We ran r2SCAN on Sc2MgRh3 (P-3m1, No. 164) and found that its formation energy is -0.94 eV per atom.